TiTaW4 [Cmmm] was studied in optB88-vdW, where its density of states within about 0.2 eV of the Fermi level equals 0.681 states/eV per atom.
Within DFT (LDA), Mg4SrK [#216] (remark: doubtful) is found to have a density of states within about 0.2 eV of the Fermi level of 0.739 states/eV per atom.
Al2CuRh2 [#156] was studied in MS-PBEl, where its density of states within about 0.2 eV of the Fermi level equals 0.359 states/eV per atom.
AlBiO3 [#148] was studied in rVV10, where its lowest optical phonon at the zone centre (negative if imaginary) equals 105.9 cm⁻¹.
La6P4TeSe [C2/m] was studied in hybrid DFT (HSE06), where its density of states within about 0.4 eV of the Fermi level equals 0.277 states/eV per atom, its shear modulus (Hill average) equals 45.13 GPa, its Young's modulus (Hill average) equals 112.5 GPa, its highest zone-centre vibration of the computed cell equals 265.6 cm⁻¹, its energy of mixing from La3P2Te and La3P2Se in the Immm structure equals 2.215 meV/atom and its Poisson's ratio (Hill average) equals 0.246.
RhTa [#129] was studied in DFT-PBEsol, where its formation energy equals -0.40 eV per atom.
Within hybrid DFT (HSE06), PdBaSiGe2 [#107] (ε_biax = +1% in the (100) plane) is found to have a lowest optical phonon at the zone centre (negative if imaginary) of 106.3 cm⁻¹.
ordered Si0.5Ge0.5 [#69] (ε_biax = -0.5% in the (001) plane) was studied in r²SCANh, where its calculated band gap equals 0.52 eV. As measured, Si0.5Ge0.5 (alloy, amorphous) has an optical gap of 1.45 eV (film, hydrogenated a-Si,Ge:H, about 50 at.% Ge, glow discharge, Tauc plot).
V2WTiGe2 [#99] was studied in DFT-PBEsol, where its formation energy equals -0.36 eV per atom.
Within DFT (r2SCAN), Ru2BaSiP [#107] is found to have a calculated band gap of 0.00 eV.
ZrTi2CuIn2 [I4/mmm] was studied in DFT (r2SCAN) (remark: without LO-TO splitting), where its highest zone-center phonon equals 252 cm⁻¹.
In3SbAs2 [#119] was studied in DFT (LDA), where its formation energy equals -0.16 eV per atom.